Formula; System; Functional; Length of the newly formed In–N bond in the product [Å]
β-Si3N4(0001) with 6.0 NH2 and 6.0 NH per nm²; reaction N-H* + In(NMe2)3 → N-In(NMe2)2* + HNMe2 (first ligand exchange), 1.50 nm² cell; r²SCAN+rVV10; 2.10